According to r²SCAN+rVV10//rev-vdW-DF2, the reaction CH2CCHCCH* + O* → CHCCHCCH* + OH* on Mo(321) (remark: the same calculation in rev-vdW-DF2 missed its lab check) has an activation energy Ea (reference: reactants adsorbed separately) of 1.05 eV. According to rev-vdW-DF2, the reaction RhF6* + Si* → RhF5* + SiF* on Rh(111) (remark: this method missed its lab check; the top lies below the separated reactants or products) has an activation energy Ea (reference: reactants adsorbed separately) of -0.05 eV. According to rev-vdW-DF2, the reaction of adsorbed Ti(CH3)Cl3 with adsorbed AlI2 to give adsorbed Ti(CH3)Cl2 and adsorbed AlClI2 on Al-terminated γ-TiAl(110) (remark: this method missed its lab check) has an activation energy Ea (reference: reactants adsorbed separately) of 0.44 eV. According to optB88-vdW//rev-vdW-DF2, the reaction Ru(hfac)* + H* → Ru* + Hhfac* on Ru(0001) (Hhfac: hexafluoroacetylacetone (enol), hfac: hexafluoroacetylacetonate) (remark: the same calculation in rev-vdW-DF2 missed its lab check; the saddle is only one stage's, and another may be higher; the barrier may be far too high, as the path may not begin at the reactant's lowest pose; DFT didn't follow the whole path) has an activation energy Ea (reference: reactants adsorbed separately) of 1.80 eV. At the r²SCAN+rVV10//rev-vdW-DF2 level, CH2CHO* + O* -> CH2CO* + OH* on Ir (111) (remark: the same calculation in rev-vdW-DF2 missed its lab check; a lower path, on which other bonds change too, may exist) shows an activation energy Ea (reference: reactants adsorbed separately) of 1.51 eV. At the r²SCAN+rVV10//rev-vdW-DF2 level, adsorbed NH2 + adsorbed O → adsorbed NH + adsorbed OH on Si-terminated tetragonal MoSi2(112) (remark: the same calculation in rev-vdW-DF2 missed its lab check; a much lower path may exist) shows an activation energy Ea (reference: reactants adsorbed separately) of 1.16 eV. According to RPBE//rev-vdW-DF2, the reaction between surface-bound Ta(CH3)2NCl2 and one hydrogen adatom to give Ta(CH3)NCl2 and CH4, both adsorbed, on the N-terminated (10-11) face of epsilon-phase TaN (remark: a lower path, on which other bonds change too, may exist; a much lower path may exist) has an activation energy Ea (reference: reactants adsorbed separately) of 1.70 eV. According to optB88-vdW//rev-vdW-DF2, the reaction H2* + F* → HF* + H* on Si-terminated C49-TiSi2(021) (axes a < c < b) (remark: the same calculation in rev-vdW-DF2 missed its lab check) has an activation energy Ea (reference: reactants adsorbed separately) of 1.25 eV. According to r²SCAN+rVV10//rev-vdW-DF2, the reaction Co(Me-amd)* + H* → Co* + HMe-amd* on Co/Si-terminated CoSi(100) (HMe-amd: N,N'-dimethylacetamidine, Me-amd: N,N'-dimethylacetamidinate) (remark: the same calculation in rev-vdW-DF2 missed its lab check; the energy of spin polarization is rev-vdW-DF2's; the saddle is only one stage's, and another may be higher; DFT didn't follow the whole path; the slab's lower magnetic state isn't used) has an activation energy Ea (reference: reactants adsorbed separately) of 1.71 eV.